Calculated properties

Ca3Ti2Si4O14 (C2/c, #15) | r²SCAN+U | magnetization 0.085 T